Simulation summary

GGA-PBE predicts that InScNP [P3m1, No. 156] (ε_biax = +2.25% in the (0001) plane) (remark: without LO-TO splitting) has a highest zone-center phonon frequency of 461 cm-1.
PET-MAD-S 1.6 (machine-learned potential) gives SrCd₄La [F-43m, No. 216] (remark: without LO-TO splitting) a highest zone-center phonon frequency of 155 cm-1.
r²SCAN predicts that antiperovskite Lu3InN [Pm-3m] (remark: without LO-TO splitting) has a highest zone-center phonon frequency of 441 cm-1.
GGA-PBE predicts that Pb2CGe [P-4m2] (remark: without LO-TO splitting) has a highest zone-center phonon frequency of 404 cm-1.